bismuth scandate in R3c, (112̄3) surface plane by r2SCAN → E_surf 1.09 J/m^2
MgCd2Te3 in Cc by r2SCAN → shear elastic modulus 14 GPa, Young's modulus 37 GPa
Y3Co4 in Immm, double counting: fixed, kelvin: 600 by r2SCAN+DMFT at 600 K with a fixed double counting → magnetic-ion PDOS normalized to the total DOS at the poorer DMFT gap edge (0 when the gap is absent or determined by a wide band) 0.00 %
CoAlGe in Pnma by r2SCAN (remark: the magnetic order is undecided) → magnetization M 0.04 μB per atom
NiIrO₄ in I4₁md by r2SCAN → bulk modulus 227 GPa
Y₅Au₂ in C2/c, (310) surface plane by r2SCAN → E_surf 1.21 J/m^2
cesium metaborate in R3̄c by r2SCAN → shear elastic modulus 8 GPa, Young's modulus 22 GPa
AgMgGaSe₃ in Cm by AFQMC on cohesion (against r2SCAN+rVV10) → change in cohesive energy on going from DFT to auxiliary-field QMC -0.09 eV/atom
Dy₂FeCo₃ in R3̄m by r2SCAN → V/N 15.5 Å³ per atom
lutetium manganite in Pnma by r2SCAN+U → bulk modulus 182 GPa
half-Heusler yttrium platinum antimonide, element: Y by r2SCAN-L → mean shielding of ⁸⁹Y 1288 ppm, spread of ⁸⁹Y's shielding between its sites 0 ppm
Be₂Si₂AsP₃ in C2 by derived from r2SCAN and from AFQMC on cohesion (with the RPA's size correction) → AFQMC cohesive energy density 0.2432 eV/Å³